Computed values

| formula | space group | functional | rigidity modulus [GPa] | Young's modulus [GPa] | Poisson's coefficient ν | crystal density [g/cm3] | bulk modulus (K) [GPa] | Ranganathan–Ostoja-Starzewski anisotropy index |
|---|---|---|---|---|---|---|---|---|
| K3VO4 | I-42m | r2SCAN | 9.4 | 26.1 | 0.38 | 2.40 | 37.8 | 0.42 |
| AlB | #160 | r2SCAN | 82.3 | 206 | 0.25 | 2.83 | 136 | 3.0 |
| LaSc4Zn5 | P4/mmm | r2SCAN | 40.4 | 102 | 0.27 | 5.40 | 73.0 | 1.5 |
| C5H10N3O4P | #2 | r2SCAN+rVV10 | 6.7 | 17.9 | 0.34 | 1.69 | 17.1 | 4.3 |
| CaNi3Zn2 | #191 | r2SCAN | 59.1 | 151 | 0.28 | 6.60 | 113 | 0.08 |
| BaVMo2O8 | P-3m1 | r2SCAN+U | 23.9 | 63.6 | 0.33 | 4.16 | 60.8 | 0.61 |
| Sr4NiFe3O12 | #229 | r2SCAN+U | 96.1 | 237 | 0.23 | 5.66 | 147 | 0.04 |
| FeAlO3 | #148 | r2SCAN+U | 118 | 303 | 0.28 | 4.63 | 233 | 0.22 |
| MnGaAlSe4 | I-4 | r2SCAN+rVV10 | 21.5 | 55.0 | 0.28 | 4.49 | 41.0 | 1.1 |
| Bi2InNbO7 | #74 | r2SCAN | 70.9 | 185 | 0.31 | 8.09 | 157 | 0.23 |
| C2H5CdN3O5S | P-1 | r2SCAN+rVV10 | 9.9 | 26.1 | 0.32 | 2.62 | 21.5 | 7.0 |
| Ba2Mg | #123 | r2SCAN | 7.8 | 19.2 | 0.23 | 3.27 | 11.6 | 0.76 |
| Ti5MnIr6 | Immm | r2SCAN | 101 | 264 | 0.31 | 13.6 | 234 | 0.20 |
| Ca3Hf3WN8 | #166 | r2SCAN | 127 | 306 | 0.20 | 7.91 | 170 | 0.25 |
| C2H3Cl3 | Pnma | r2SCAN+rVV10 | 5.5 | 13.8 | 0.24 | 1.79 | 8.8 | 0.60 |
| UCoAs2 | #129 | r2SCAN | 65.4 | 162 | 0.24 | 10.2 | 104 | 0.19 |